MgCoRuGe (F-43m); DFT (r2SCAN); ε_2^inter(0.5 eV): 21; ε_2^inter(0.75 eV): 27; ε_2^inter(1 eV): 20; ε_2^inter(1.25 eV): 24; ε_2^inter(1.5 eV): 25; ε_2^inter(2 eV): 18
tetragonal In3Pt4MgBa2 (P-4m2); DFT (r2SCAN); ε_2^inter(3 eV): 9.0; ε_2^inter(5 eV): 5.0
quadruple perovskite Mn7BiO12 (C2/m); r2SCAN+U; DOS(E_F) (with SOC): 0.13 per eV per atom
monoclinic Cu6La2CaBa3O13 (Cm); r2SCAN+U; electric field gradient (EFG) V_zz at calcium nuclei: -1.52 ×10²¹ V/m²; quadrupole asymmetry parameter for calcium: 0.11; Ca quadrupolar coupling constant C_Q (absolute value): 1.50 MHz; max. NQR freq. (Ca): 0.321 MHz